Calculations on P substituting for O (6-fold site) in CsNaTiO3 [Cmcm] (1 in 18) with r2SCAN yield an energy of substitution of 6.22 eV.
Calculations on the (100) surface of BaAgInP2 [C2/m] (12.9 Å film) with PBEsol yield a conduction band minimum below the vacuum level of 3.38 eV.
Calculations on the (001) facet of PdTeI [P4_2/mmc, no. 131] (5.6 Å film) with r2SCAN yield an average nearest-neighbor distance ⟨dNN⟩ of 2.637 angstrom, a vertical distance between the film's topmost and bottommost nuclei of 2.995 angstrom and a closest atom–atom distance of 2.588 angstrom.
With PBEsol, we obtain for the (010) surface of LaN2 [C2/c] (8.2 Å film) a surface energy per unit area of 1.14 J/m2.
With r2SCAN+D3(BJ), we obtain for a neutral Te interstitial in Cd5Se4Te [I-4] (30-atom cell, from the pure elements) a defect formation enthalpy ΔHf of 1.98 eV.
With PET-OMat-S (machine-learned potential), we obtain for the (001) surface of Mg8PdAu2 [Immm] (18.7 Å film) a surface energy per unit area of 0.83 J/m2.
With r2SCAN+D3(BJ), we obtain for a Li substitutional on Pd (Li_{Pd}) (next to 11 Ag and 1 Pd) in Pd3Ag13 [Amm2, no. 38] (1 in 6) a near-Fermi-level density of states (DOS, window half-width ≈ 0.4 eV) of 0.250 states/eV per atom.
With HSE06, we obtain for Fe2B3 [P6_3/mmc, no. 194] a near-Fermi-level density of states (DOS, window half-width ≈ 0.4 eV) of 0.226 states/eV per atom.
With r2SCAN, we obtain for the (100) surface of Sc4AsS3 [I4/mmm] (5.2 Å film) (remark: doubtful) a near-Fermi-level density of states (DOS, window half-width ≈ 0.2 eV) of 0.509 states/eV per atom.
Calculations on Hf4Zr4MoW3Ir4 [P-43m, no. 215] with PBEsol+DMFT yield a computed bandgap of 0.00 eV.
With rVV10, we obtain for a nanosheet of Zr2Se3Te [C2/m, no. 12] (2 layers) a cleavage energy of 0.41 J/m2.
With HSE06, we obtain for the (010) surface of Au8Ag3Al2 [Cmmm] (22.4 Å film) a near-Fermi-level density of states (DOS, window half-width ≈ 0.2 eV) of 0.267 states/eV per atom.
With PBEsol, we obtain for La3PSe2 [C2/m, no. 12] (remark: without LO-TO splitting) a highest optical phonon frequency at Γ of 263 1/cm.
With r2SCAN+D4, we obtain for a neutral As monovacancy (V_{As}) (site 2 of 3) in GaAl6P4As3 [R3m, no. 160] (42-atom cell) a maximum spin magnetic moment on a single atom of 0.113 μB.
With HSE06, we obtain for the (100) facet of Sr2CoPtO6 [I4/m, no. 87] (10.5 Å film) (remark: doubtful) a conduction band minimum below the vacuum level of 4.97 eV.
With PBEsol, we obtain for an O substitutional on N (O_{N}) (site 6 of 8) in Zn3Al2Si3N8 [Pm, no. 6] (1 in 16) an energy of substitution of -0.84 eV.
With AM05, we obtain for WCr5 [C2/m, no. 12] a near-Fermi-level density of states (DOS, window half-width ≈ 0.2 eV) of 0.682 states/eV per atom.
Calculations on the (100) facet of MgCdS2 [P-4m2, no. 115] (6.1 Å film) with HISS yield an E_vac − E_VBM of 6.88 eV.
Calculations on an Ir substitutional on Co (Ir_{Co}) (site 3 of 5) in RuCo [P3m1, no. 156] (6.67% Ir) with r2SCAN yield a near-Fermi-level density of states (DOS, window half-width ≈ 0.4 eV) of 0.981 states/eV per atom, a spin polarization near the Fermi level of -14.82 %, a M_tot per cell of 24.57 μB and a maximum spin magnetic moment on a single atom of 1.910 μB.
With HSE06, we obtain for a neutral Cr monovacancy (V_{Cr}) (14-fold site) in Nb4WCr3N4 [Amm2, no. 38] (24-atom cell) a near-Fermi-level density of states (DOS, window half-width ≈ 0.4 eV) of 0.314 states/eV per atom.
With vdW-DF3-opt1, we obtain for Au4Cu2Zn3 [C2/m, no. 12] a near-Fermi-level density of states (DOS, window half-width ≈ 0.2 eV) of 0.280 states/eV per atom.
Calculations on the (001) facet of CoAl12 [Im-3, no. 204] (3.7 Å film) with LDA yield an E_vac − EF of 4.18 eV.
Calculations on a K substitutional on Ba (K_{Ba}) in BaTaSe3 [P6_3/mmc, no. 194] (1 in 6) with r2SCAN yield an energy of substitution of 1.59 eV.
Calculations on a neutral Co monovacancy (v_{Co}) in V6RhCo [Pm-3, no. 200] (32-atom cell) with HISS yield a near-Fermi-level density of states (DOS, window half-width ≈ 0.4 eV) of 0.561 states/eV per atom.